First-principles data

Q: What does DFT-PBEsol give for Hf4ZnSn (space group C2/m)?
A: The DOS within ~0.2 eV of EF is 0.461 states/eV per atom.

Task: estimate the DFT-PBEsol result for Cr1 Mo2 N4 Nb1 (space group P-6m2).
Answer: DOS within ~0.2 eV of EF 0.464 states/eV per atom

Task: estimate the DFT (LDA) result for La1 O6 Ti2 Y1 (space group P4/mmm).
Answer: DOS within ~0.2 eV of EF 0.350 states/eV per atom

Task: estimate the DFT-PBEsol result for a two-dimensional structure of TiF₃ (titanium(III) fluoride) (in-plane strain: +1%, biaxial).
Answer: DOS within ~0.2 eV of EF 1.011 states/eV per atom, spin polarisation of the electronic states near the Fermi level 100 % and max. atomic spin moment ms 0.823 Bohr magnetons

Task: estimate the MS2 result for CoCu (space group R-3m).
Answer: DOS within ~0.2 eV of EF 0.456 states/eV per atom, average Fermi velocity 5.838 10⁵ m/s, spin polarisation of the electronic states near the Fermi level -32.36 % and max. atomic spin moment ms 1.814 Bohr magnetons

Q: What does DFT-r2SCAN give for Mo1 Se3 Te1 V1 (space group P3m1)?
A: The DOS within ~0.2 eV of EF is 0.157 states/eV per atom, the spin polarisation of the electronic states near the Fermi level is 27.78 % and the max. atomic spin moment ms is 1.203 Bohr magnetons.

Q: What does WC give for A15 Mo₃Ga?
A: The DOS within ~0.2 eV of EF is 0.449 states/eV per atom.

Task: estimate the AM05 result for ordered Zr₀.₅Ti₀.₅Ge (space group Amm2) (under uniaxial strain of +1.5% in the [100] direction).
Answer: DOS within ~0.2 eV of EF 0.499 states/eV per atom

Q: What does DFT (LDA) give for ordered NbS₁.₅Te₀.₅ (space group P3m1)?
A: The DOS within ~0.2 eV of EF is 0.940 states/eV per atom.

Q: What does DFT-PBE give for Cl6 Ni1 Rh1 (space group C2)?
A: The DOS within ~0.2 eV of EF is 0.642 states/eV per atom, the spin polarisation of the electronic states near the Fermi level is 86.87 % and the max. atomic spin moment ms is 0.986 Bohr magnetons.

Task: estimate the rev-vdW-DF2 result for ordered Sn₀.₅Ge₀.₅Te₂ (space group P-3m1) (remark: doubtful).
Answer: DOS within ~0.2 eV of EF 0.725 states/eV per atom

Task: estimate the DFT (LDA) result for MoP (molybdenum monophosphide) (space group P6₃/mmc) (+3% (10-10) biaxial strain).
Answer: DOS within ~0.2 eV of EF 0.452 states/eV per atom

Task: estimate the DFT-r2SCAN result for LaMnGa2 (space group P4/mmm) (+1.2% biaxial strain in the (001) plane).
Answer: DOS within ~0.2 eV of EF 0.477 states/eV per atom, average Fermi velocity 4.330 10⁵ m/s, spin polarisation of the electronic states near the Fermi level -19.45 % and max. atomic spin moment ms 3.754 Bohr magnetons

Q: What does DFT-PBE give for Al1 La2 O6 Ru1 (space group P4/mmm) (external pressure of 4.5 GPa)?
A: The DOS within ~0.2 eV of EF is 0.299 states/eV per atom, the spin polarisation of the electronic states near the Fermi level is -19.30 % and the max. atomic spin moment ms is 0.447 Bohr magnetons.

Task: estimate the DFT-PBE result for Ba2 Nb1 O6 Sn1 (space group P4/mmm) (+0.75% (001) biaxial strain).
Answer: DOS within ~0.2 eV of EF 0.112 states/eV per atom, total energy per atom referenced to zero strain 1.320 meV/atom and direction-averaged in-plane stress σip (positive for tension) 2.083 GPa

Q: What does PW91 give for Cd1 Co3 O4 (space group Pm-3m) (remark: not the ground state)?
A: The DOS within ~0.2 eV of EF is 1.555 states/eV per atom, the spin polarisation of the electronic states near the Fermi level is -82.57 % and the max. atomic spin moment ms is 2.555 Bohr magnetons.